{"compound": "α-cristobalite SiO2(101) with 4.9 single silanols per nm²", "system": "reaction O-H* + P(NMe2)3 → O-P(NMe2)2* + HNMe2 (first ligand exchange), 1.63 nm² cell", "method": "r2SCAN+rVV10", "formed P-O bond length in the final state (FS) [Å]": 1.62}